First-principles data

1. ordered In₀.₇₅Al₀.₁₂₅Ga₀.₁₂₅P (Pm, monoclinic): PBE+D4 (remark: doubtful: it includes the strain energy of another functional's geometry) energy of mixing from In3AlP4 and In3GaP4 in the R3m structure 0.466 meV/atom